trigonal Tl$_{2}$LiFeF$_{6}$ (space group No. 164) | r²SCAN | theoretical band gap: 2.6 eV